DFT results

W2SeTe3, sheet | HSE06 (remark: doubtful) | electron affinity 4.4 eV
Mn2Fe3Pt3Ni4 [Pm] | PET-OMat-S (machine-learned potential) | shear modulus (Hill average) 120.7 GPa | Young's modulus (Hill average) 316.9 GPa | highest zone-centre vibration of the computed cell 267.0 cm⁻¹ | energy of mixing from Fe5Pt3Ni4 and Mn5Pt3Ni4 in the Pm structure -9.677 meV/atom | Poisson's ratio (Hill average) 0.312 | longitudinal speed of sound in a polycrystal 5.870 km/s
WMoS4 [Pmma], sheet, 4 layers | optB88-vdW | cleavage energy 0.4 J/m²
(100)-oriented NdRh2Si2 surface [I4/mmm], 8.0 Å thick film | PBEsol | mean distance to the nearest neighbour 2.495 Å | distance between the film's outermost nuclei 6.230 Å | shortest distance between two atoms 2.337 Å
ordered In<sub>0.25</sub>Al<sub>0.5</sub>Ga<sub>0.25</sub>As<sub>0.75</sub>Sb<sub>0.25</sub>(010) surface [Cm], 10.4 Å film | PBEsol | theoretical smallest direct gap 1.022 eV
ordered Mg<sub>0.5</sub>Cd<sub>0.25</sub>Zn<sub>0.25</sub>O [P3m1] | PBE | hole mass (harmonic mean over directions) 1.108 m_e
SiC (carborundum) [P3m1], neutral V<sub>C</sub> center (site 2 of 3), 24-atom cell, C-rich | PBE | formation energy 2.9 eV
LiAgAu<sub>2</sub>I<sub>8</sub> [P-1], neutral Ag<sub>Au</sub> center (site 1 of 2), 24-atom cell, from the pure elements | PET-OMat-S+D3(BJ) (machine-learned potential) | formation energy 0.1 eV
Ge<sub>2</sub>CO<sub>2</sub> [I-4m2], neutral Ge<sub>C</sub> center, 25-atom cell | PBE+D3(BJ) | mean outward shift of the defect site's first shell of neighbours 0.325 Å | largest shift of a host atom 0.334 Å
ordered PtGe<sub>0.5</sub>Si<sub>0.5</sub>(010) surface [P2<sub>1</sub>/m], 7.3 Å film | PBEsol | surface energy 1.5 J/m²
ordered Sn<sub>0.25</sub>Ge<sub>0.25</sub>Si<sub>0.5</sub>O<sub>2</sub> [P1] | PBE (remark: doubtful) | hole mass (harmonic mean over directions) 2.400 m_e
MoSSe [P-6m2], P<sub>Se</sub> center, 1 in 8 | r2SCAN (remark: doubtful: it includes the strain energy of another functional's geometry) | substitution energy 1.4 eV
GeBi<sub>2</sub>Te<sub>4</sub> [R-3m], 2D sheet, 2 layers | rev-vdW-DF2 | mean distance to the nearest neighbour 3.042 Å | height between the outermost atoms 24.88 Å | mean spacing of the layers 13.85 Å
ZrTa<sub>4</sub>C<sub>5</sub>(010) surface [Immm], 9.0 Å film | MACE-MPA-0 (machine-learned potential) | surface energy 2.0 J/m²
Au5Cd8 [I-43m], neutral Au vacancy (12-fold site), 26-atom cell, Cd-rich | r2SCAN+D3(BJ) (remark: doubtful) | formation energy 0.2 eV
RuRh<sub>2</sub>CoAl<sub>4</sub>(110) surface [P4mm], 4.2 Å film | PBEsol | work function 4.8 eV